Simulation summary

GGA-PBEsol gives CoNiSe2 (P-3m1) (+2% biaxial strain in the (0001) plane) a density of states within about 0.2 eV of the Fermi level of 0.839 states/eV per atom, a mean Fermi velocity of 3.325 10⁵ m/s, an energy relative to the unstrained cell of 7.584 meV/atom and a mean in-plane stress, positive in tension of 4.457 GPa.

DFT-LDA gives IrAu (Pm-3m) a density of states within about 0.2 eV of the Fermi level of 1.496 states/eV per atom, a mean Fermi velocity of 3.798 10⁵ m/s, a Drude plasma energy (mean over directions) of 7.537 eV and a resistivity times mean free path, ρλ (mean over directions) of 4.814 10⁻¹⁶ Ω m².